Simulation summary

crystal & space group & case & functional & remark & result & experiment \\
\hline
cubic La4CoIn & F-43m, No. 216 & - & DFT (LDA) & - & calculated band gap 0.00 eV & - \\
Li3CrV2O6 & C2/m & (-111) surface, on: anion & r²SCAN+U+rVV10 & - & adsorption energy of H on an anion 0.34 eV & - \\
orthorhombic ordered Mg0.5Zn0.5O & Pmc21, No. 26 & - & G0W0 from r²SCAN (with r²SCAN's spin-orbit coupling added) & - & calculated least direct gap by G0W0 with spin-orbit coupling 4.70 eV; calculated excess of the least direct gap over the band gap by G0W0 with spin-orbit coupling 0.00 eV & - \\
monoclinic Zr2TiC2 & C2/m, No. 12 & (010) surface & DFT (r2SCAN) & - & adsorption energy of F by r2SCAN -2.853 eV & - \\
orthorhombic TiV6W5 & Immm, No. 71 & (001) surface & DFT (r2SCAN) & - & adsorption energy of H by r2SCAN -1.10 eV; adsorption energy of OH by r2SCAN -2.525 eV; adsorption energy of H less that of OH by r2SCAN 1.42 eV & - \\
orthorhombic MgZnSnO4 & Imma, No. 74 & - & DFT (r2SCAN) & - & density 5.54 g/cm³; energy above competing phases 47 meV/atom; cohesive energy 4.61 eV/atom & - \\
CoSbS & Pbca & (010) surface, no spin & r²SCAN+rVV10 & - & surface energy 1.14 J/m2 & - \\
hexagonal BaGeSi3O9 & P-6c2, No. 188 & - & r²SCAN+rVV10 & - & net magnetic moment 0.00 μB/atom & - \\
cubic Y3AlN & Pm-3m, No. 221 & (110) surface & DFT (r2SCAN) & - & work function 2.63 eV & - \\
spinel FeCr2S4 & Fd-3m, No. 227 & (100) surface & DFT (r2SCAN) & on the CrS2 side of (100), O next to Cr, H to S & barrier to splitting adsorbed H2O in r2SCAN 1.09 eV; barrier to splitting gaseous H2O in r2SCAN 0.11 eV; energy of H2O's fragments side by side in r2SCAN -0.06 eV; transition-state energy for splitting H2O in r2SCAN 0.114 eV & - \\
triclinic K3BiO4 & P-1, No. 2 & - & r²SCAN+rVV10 & - & density 4.39 g/cm³; energy above competing phases 12 meV/atom; cohesive energy 3.57 eV/atom & - \\
monoclinic ZrTi5C6 & C2/m, No. 12 & - & DFT (r2SCAN) & - & bulk modulus 254 GPa & - \\
CaPd3Sn2 & C2/m & (11-3) surface & DFT (r2SCAN) & - & surface energy 0.95 J/m2 & - \\
orthorhombic Y3GaO6 & Cmc21, No. 36 & (100) surface & the study of adsorption in HSE06+D4 (starting from r²SCAN's structures) & - & adsorption energy of F by HSE06+D4 -0.19 eV & - \\
B1 LaTe & - & - & DFT (r2SCAN) & - & bulk modulus 58 GPa & bulk modulus = 60.6 GPa \\
rhombohedral GdOF & - & - & DFT (r2SCAN) & - & net magnetic moment 0.00 μB/atom & - \\